the (11-20) MgCdSSe surface (P3m1) (thickness t = 8.3 Å) was studied in r2SCAN, where its electron affinity equals 3.7 eV.
Ti7V3Si6 (P-62m) was studied in LDA, where its density of states within about 0.4 eV of the Fermi level equals 0.884 states/eV per atom, its spin polarisation near the Fermi level equals 6.13 % and its largest spin moment on one atom equals 0.563 μB.
Zn3Ga5 (R-3m) was studied in HISS (remark: doubtful), where its density of states within about 0.4 eV of the Fermi level equals 0.247 states/eV per atom.
Neutral Ar at an interstitial site in CsCl2 (I4/mmm) (Cl-rich environment, 30 atoms per supercell) was studied in PBEsol, where its formation energy equals 0.2 eV.